DFT results

- γ-pentaniobium trisilicide, Cd-for-Nb substitution (8-fold site), 1 in every 20 substituted: DFT-HSE06 substitution energy 3.06 eV
- tetragonal Sc5AgS8 (I-4m2, No. 119), Se-for-S substitution (next to 4 Sc), 1 in every 16 substituted: DFT-HSE06 substitution energy 0.38 eV
- rhombohedral IGZO (R3m, No. 160), Ta-for-Zn substitution, 1 in every 4 substituted: DFT-HSE06 (remark: doubtful) substitution energy 1.80 eV
- Ti6Ir7Al16 (Fm-3m), Na substituting for Ti, 1 in 6: DFT-r2SCAN substitution energy 2.07 eV
- monoclinic MgZrAu6 (C2/m, No. 12), Hf-for-Zr substitution, 1 in every 4 substituted: DFT-r2SCAN substitution energy 0.14 eV
- tetragonal BaPtGe3 (I4mm, No. 107), Fe-for-Pt substitution, 1 in every 5 substituted: r²SCAN+rVV10 substitution energy 2.54 eV
- monoclinic La3Pt2Zn4 (C2/m, No. 12), Cu-for-Pt substitution, 1 in every 6 substituted: DFT-HSE06 (remark: doubtful: it includes the strain energy of another functional's geometry) substitution energy 2.07 eV
- rhombohedral Pt2Te3 (R-3m, No. 166), Sn-for-Pt substitution (next to 6 Te), 1 in every 16 substituted: N12 (remark: doubtful: it includes the strain energy of another functional's geometry) substitution energy 1.09 eV
- monoclinic Mg2Sn2P3As (C2, No. 5), Au-for-Mg substitution, 1 in every 12 substituted: SevenNet-0 (machine-learned potential) substitution energy 1.12 eV
- tetragonal YSi3 (I4/mmm, No. 139), In-for-Y substitution (17-fold site), 1 in every 8 substituted: r²SCAN+rVV10 (remark: doubtful) substitution energy 3.29 eV
- ScNiCu (I4mm), Pt substituting for Cu, 1 in 9: DFT-r2SCAN substitution energy -1.34 eV
- SnSi4 (C2/c), Bi substituting for Si (site 2 of 4), 1 in 24: DFT-HSE06 (remark: doubtful) substitution energy 1.34 eV
- trigonal TiPtS3Se (P3m1, No. 156), Sb-for-S substitution (site 3 of 3), 1 in every 12 substituted: r²SCAN+D3(BJ)-ATM substitution energy 2.31 eV
- triclinic Sn3PO4F3 (P1, No. 1), H-for-O substitution (1-fold site), 1 in every 12 substituted: r²SCAN+rVV10 substitution energy 5.38 eV
- monoclinic Ba3Pt7Ga2 (C2/m, No. 12), Au-for-Pt substitution (6-fold site), 1 in every 21 substituted: DFT-PBEsol substitution energy 0.18 eV
- trigonal MgZrSb2 (P-3m1, No. 164), Ag-for-Mg substitution, 1 in every 9 substituted: PET-OMat-S (machine-learned potential) substitution energy 0.94 eV
- monoclinic Li2LaYTe4 (P2/m, No. 10), Na-for-Li substitution (site 2 of 2), 1 in every 8 substituted: PET-OMAD-S+D3(BJ) (machine-learned potential) substitution energy 0.23 eV
- ScTl2BiS4 (P2/m), Se substituting for S (6-fold site), 1 in 16: DFT-r2SCAN substitution energy 0.19 eV
- MgMoN2 (P63/mmc), Pt substituting for Mg, 1 in 8: DFT-HSE06 (remark: doubtful: it includes the strain energy of another functional's geometry) substitution energy 6.78 eV
- hexagonal Ru2B3 (P6_3/mmc, No. 194), Fe-for-Ru substitution, 1 in every 16 substituted: BEEF-vdW substitution energy 0.53 eV
- rhombohedral LiLa2FeO6 (R-3, No. 148), Sc-for-Fe substitution, 1 in every 4 substituted: DFT-r2SCAN (remark: not the ground state; doubtful) substitution energy -1.12 eV
- InGeO3 (P-31m), Sn substituting for Ge, 1 in 6: DFT (LDA) (remark: doubtful: it includes the strain energy of another functional's geometry) substitution energy 0.47 eV
- rhombohedral K2NaSbCl6 (R3, No. 146), Cs-for-K substitution (site 2 of 2), 1 in every 8 substituted: r²SCAN+D3(BJ)-ATM substitution energy -0.23 eV
- corundum-type vanadium(III) oxide, Hf-for-vanadium substitution, 1 in every 16 substituted: r²SCAN+rVV10 substitution energy -2.30 eV
- Nb2Sn3S6Se4 (P1), V substituting for Sn (next to 4 S and 2 Se), 1 in 6: rVV10 (remark: doubtful: it relaxed to a cell whose proportions differ from the given one's by over 8%) substitution energy -0.87 eV
- tetragonal TiW7 (P4/mmm, No. 123), Hf-for-Ti substitution, 1 in every 4 substituted: DFT-r2SCAN substitution energy 0.62 eV
- tetragonal TiFe2Al5 (I4/mmm, No. 139), Cd-for-Al substitution (13-fold site), 1 in every 20 substituted: DFT-PBEsol substitution energy 1.50 eV
- trigonal La3NiAl5 (P31m, No. 157), Si-for-Al substitution (9-fold site), 1 in every 15 substituted: DFT-HSE06 (remark: doubtful: it includes the strain energy of another functional's geometry) substitution energy -0.67 eV
- CdSiP2 (I-42d), Te substituting for P, 1 in 16: DFT-r2SCAN substitution energy 1.63 eV
- minium (lead(II,IV) oxide), P-for-O substitution (site 2 of 2), 1 in every 16 substituted: mBEEF (remark: doubtful: it includes the strain energy of another functional's geometry) substitution energy 4.27 eV
- Cr3Si-type V3As, Zr-for-vanadium substitution, 1 in every 24 substituted: PET-OMat-S (machine-learned potential) substitution energy 1.01 eV
- orthorhombic Sr3Ti2RuO9 (Cmmm, No. 65), Nb-for-Ti substitution, 1 in every 4 substituted: MS1 (remark: doubtful: it includes the strain energy of another functional's geometry) substitution energy 0.63 eV